Simulation summary

Task: estimate the HSE06 on r2SCAN+rVV10 geometries result for an m-HfO₂ (010) slab in vacuum (P21/c, 6 cation layers) (at -1.5% biaxial strain, bare) (remark: this method missed its lab check; the k-mesh can miss a band edge).
Answer: ionisation energy I from bulk Ev (mean of top and bottom faces) 9.20 eV

Task: estimate the one-shot HSE06 on r2SCAN+rVV10 orbitals and geometries result for a free-standing (010) film of 6 cation layers cut from polar orthorhombic (Pca21) Hf0.5Zr0.5O2 (polar axis c, Hf and Zr in alternate planes, at +1.5% biaxial strain, bare) (remark: this method missed its lab check; it may have no barrier to the lower form; only metastable; the k-mesh can miss a band edge).
Answer: ionisation energy I from bulk Ev (mean of top and bottom faces) 8.58 eV